Calculated properties

CH3CHCHC(CH3)O/NiAl(100) (Al-terminated) was studied in detailed balance with unit sticking on r2SCAN+rVV10//rev-vdW-DF2 (remark: the same calculation in rev-vdW-DF2 missed its lab check on binding energies), where its log10 of the desorption rate constant in s⁻¹ at 200 °C equals -19.3, its log10 of the desorption rate constant in s⁻¹ at 300 °C equals -12.6 and its log10 of the desorption rate constant in s⁻¹ at 400 °C equals -7.9.

Within detailed balance with unit sticking on rev-vdW-DF2, atomic F adsorbed on Al/Cu-terminated θ-CuAl2(101) (remark: this method missed its lab check on binding energies) is found to have a log10 of the desorption rate constant in s⁻¹ at 200 °C of -43.4, a log10 of the desorption rate constant in s⁻¹ at 300 °C of -33.3 and a log10 of the desorption rate constant in s⁻¹ at 400 °C of -26.3.

AlI3 on the Al-terminated (110) surface of D0₂₃ ZrAl3 was studied in detailed balance with unit sticking on optB88-vdW//rev-vdW-DF2 (remark: the same calculation in rev-vdW-DF2 missed its lab check on binding energies; some starts fell apart, so it may be short-lived), where its log10 of the desorption rate constant in s⁻¹ at 200 °C equals -8.9, its log10 of the desorption rate constant in s⁻¹ at 300 °C equals -4.4 and its log10 of the desorption rate constant in s⁻¹ at 400 °C equals -1.3.

adsorbed SiI4 on Co/Si-terminated CoSi2(110) was studied in detailed balance with unit sticking on r2SCAN+rVV10//rev-vdW-DF2 (remark: the same calculation in rev-vdW-DF2 missed its lab check on binding energies), where its log10 of the desorption rate constant in s⁻¹ at 200 °C equals 3.4, its log10 of the desorption rate constant in s⁻¹ at 300 °C equals 5.6 and its log10 of the desorption rate constant in s⁻¹ at 400 °C equals 7.2.

Rh(C2H4)2(acac) adsorbed on the Rh(100) surface (acac: acetylacetonate) was studied in detailed balance with unit sticking on rev-vdW-DF2 (remark: this method missed its lab check on binding energies), where its log10 of the desorption rate constant in s⁻¹ at 200 °C equals -12.9, its log10 of the desorption rate constant in s⁻¹ at 300 °C equals -7.2 and its log10 of the desorption rate constant in s⁻¹ at 400 °C equals -3.2.

Al(CH3CH(CH2)CH3)2(Me-amd) adsorbed on Al-terminated Ni2Al3(10-11) (Me-amd: N,N'-dimethylacetamidinate) was studied in detailed balance with unit sticking on optB88-vdW//rev-vdW-DF2 (remark: the same calculation in rev-vdW-DF2 missed its lab check on binding energies), where its log10 of the desorption rate constant in s⁻¹ at 200 °C equals -4.7, its log10 of the desorption rate constant in s⁻¹ at 300 °C equals -0.1 and its log10 of the desorption rate constant in s⁻¹ at 400 °C equals 3.2.

Within detailed balance with unit sticking on rev-vdW-DF2, the ZnCl2/W(110) adsorption system (remark: this method missed its lab check on binding energies; some starts fell apart, so it may be short-lived) is found to have a log10 of the desorption rate constant in s⁻¹ at 200 °C of -7.7, a log10 of the desorption rate constant in s⁻¹ at 300 °C of -3.8 and a log10 of the desorption rate constant in s⁻¹ at 400 °C of -1.0.